| formula | space group | theory | absorption of a small sphere in water (400 to 700 nm) [μm²/μm³] | absorption of a small sphere in water (700 to 1350 nm) [μm²/μm³] |
|---|---|---|---|---|
| L10 NiCu | P4/mmm | r²SCAN | 18 | 4.8 |
| MnCo₃ | No. 139 | r²SCAN | 16 | 4.6 |